r2SCAN on HSE06 geometries gives a Be-on-Al substitution neighboring a S-on-N substitution (BeAl–SN) in wurtzite AlN in #186 (charge +1, spin 1/2, about Cs symmetry, nucleus: N with 4 Al at 1.89 to 1.90 Å, 2.89 Å from the atom with the most spin, mean of 2 alike) a ¹⁴N NQCC of 0.27 MHz and a Voronoi spin population of the atom of 0.051 electrons. r2SCAN on HSE06 geometries predicts that a C-on-B substitution neighboring the B vacancy (CB–VB) in zinc-blende BN (charge -1, spin 1/2, about Cs symmetry, nucleus: N with 4 B at 1.56 to 1.59 Å, 2.43 Å from the atom with the most spin) has a ¹⁴N NQCC of 0.06 MHz and a Voronoi spin population of the atom of 0.037 electrons. r2SCAN on HSE06 geometries predicts that a F-on-N substitution neighboring a F-on-N substitution (FN–FN) in wurtzite GaN (charge +1, spin 1/2, about C1 symmetry, nucleus: N with 4 Ga at 1.94 to 1.95 Å, 1.95 Å from the atom with the most spin) (remark: this charge is never the stable one; the sign means little, as η is near 1) has a ¹⁴N NQCC of 0.25 MHz. r2SCAN on HSE06 geometries predicts that a N-on-O substitution neighboring a Ti-on-Hf substitution (NO–TiHf) in ordered Hf<sub>0.5</sub>Zr<sub>0.5</sub>O<sub>2</sub> in #7 (polar orthorhombic phase, Hf and Zr in alternate (001) planes, charge 0, spin 1/2, on the O site with 2 Hf and 1 Zr at a mean 2.11 Å, about C1 symmetry, nucleus: N with 1 Ti at 1.94 Å, 1 Hf at 2.26 Å and 1 Zr at 2.29 Å, part of the defect and with the most spin) (remark: this charge is never the stable one) has a ¹⁴N NQCC of 5.37 MHz and a Voronoi spin population of the atom of 0.824 electrons. r2SCAN on HSE06 geometries predicts that a F-on-O substitution neighboring a P-on-Si substitution (FO–PSi) in Si<sub>2</sub>N<sub>2</sub>O in #36 (charge +1, spin 1/2, about C1 symmetry, nucleus: N with 1 P at 1.64 Å and 2 Si at 1.76 to 1.77 Å, 1.64 Å from the atom with the most spin) has a ¹⁴N NQCC of -2.63 MHz and a Voronoi spin population of the atom of 0.099 electrons.